Calculated properties

With B2GP-PLYP-D3(BJ)//ωB97X-D3(BJ), we obtain for bond scission in a free MoH(CO) molecule to form MoH and CO (remark: not checked against measurements) a bond dissociation energy at 0 K of 0.93 eV.

Calculations on formation of CF2SH⁻ and F from the weakly bound fragment complex CF3SH⁻ in the gas phase (parent molecule: trifluoromethanethiol) with ωB97M-V//ωB97X-D3(BJ) (remark: not checked against measurements) yield a dissociation energy at 0 K of 4.44 eV.

With B2GP-PLYP-D3(BJ)//ωB97X-D3(BJ), we obtain for the gas-phase dissociative electron attachment e⁻ + Si(OH) → Si⁻ + OH (remark: not checked against measurements) a thermochemical threshold energy at 0 K of 3.77 eV.

Calculations on the mean spectrum of 8 random O atoms in a-InGaZnO (In:Ga:Zn = 1:2:1) (defect-free, quenched sample 4, 1 eV broadening, energy scale calibrated to ZnO's measured peak) with r2SCAN with a full core hole (remark: not checked against measurements; a learned potential made the glass) yield a peak cross-section of the O K-edge absorption (the only peak) of 1.06 Mb.

With BEEF-vdW on rev-vdW-DF2 geometries, we obtain for an ordered monolayer of the thiol C8H18S (R-SH → RS* + H*, R = octyl, H* on a surface anion) on bare wurtzite ZnO(10-10) (4.47 molecules per nm², 3 per cell) (remark: this kind of calculation missed its lab check; such changes were mostly too negative) a change in work function on coating (the step in the vacuum level, with no band bending) of -0.55 eV.

With r2SCAN+rVV10, we obtain for a C atom (in C2H5Al; bonded to 2 H, C and Al) of reacted AlEt3 (split into C2H5Al (on W) and 2 × C2H5 (on W)) on clean W(110) (coverage 0.88 per nm²) (remark: other products may be lower) a bond length C-H of 1.10 Å, a bond length C-C of 1.53 Å, a bond length C-Al of 1.98 Å and a height above the adsorbate-free surface's top heavy atom of 4.0 Å.

With PBEsol, we obtain for an ordered alloy with boron at a site fraction x = 1/32 on the silicon sublattice of elemental silicon (Si) [Fd-3m, cubic] (neutral Si31B cell of symmetry I-43m, in tension along [111], other stresses relaxed) a true tensile stress (at 1% tensile strain) of 1.61 GPa, a true tensile stress (at 2.5% tensile strain) of 4.01 GPa, a true tensile stress (at 5% tensile strain) of 7.96 GPa, a true tensile stress (at 7.5% tensile strain) of 11.7 GPa, a true tensile stress (at 10% tensile strain) of 15.1 GPa and a true tensile stress (at 12.5% tensile strain) of 17.9 GPa.

With transition-state theory on RPBE//r2SCAN+rVV10, we obtain for the reaction NH3(g) + CH3* → NH2* + CH4(g) (exchange with a surface group; the molecule's H atom bonds to the surface group's C atom, and the rest of the molecule stays on the surface) at a surface Ga atom on otherwise H-terminated GaN(0001) with one Si atom substituted at the nearest equivalent top-layer site not bonded to the reaction site (H on three top atoms in four, a neighbouring Ga bears H, 1.05 nm² cell) (remark: not checked against measurements) a log10 of the rate of crossing the barrier in s⁻¹ (from the gas at 1 Torr, per free site, 700 °C) of 0.2, a log10 of the rate of crossing the barrier in s⁻¹ (from the gas at 1 Torr, per free site, 900 °C) of 0.6, a log10 of the rate of crossing the barrier in s⁻¹ (from the gas at 1 Torr, per free site, 1100 °C) of 0.8, a log10 of the rate constant of crossing the barrier in s⁻¹ (from the adsorbed state, 700 °C) of 5.8, a log10 of the rate constant of crossing the barrier in s⁻¹ (from the adsorbed state, 900 °C) of 7.0 and a log10 of the rate constant of crossing the barrier in s⁻¹ (from the adsorbed state, 1100 °C) of 7.9.